At the r²SCAN+rVV10 level, a random alloy of Hf0.952Co0.048Se2 (P-3m1) shows a volume of 24.8 Å³ per atom.

At the r²SCAN with HSE06 band edges level, O vacancy in Zn3Mo2O9 (P21/m) (site 2e at 0.34 0.25 0.74) (remark: further charges may be stable) shows a unpaired electrons (charge +2) of 0.00, a unpaired electrons (charge 0) of 0.00 and a unpaired electrons (charge -1) of 1.

At the r²SCAN+rVV10 with HSE06 band edges level, interstitial H in SrSb2F12 (No. 2) (remark: further charges may be stable) shows an emission width at 300 K (hole capture at charge -1) of 0.80 eV.

At the r²SCAN level, a (100) slab of TaIr2Ge2 (No. 58) (outermost layer Ge, subsurface Ir) shows a tensile surface stress averaged over directions of 0.6 N/m.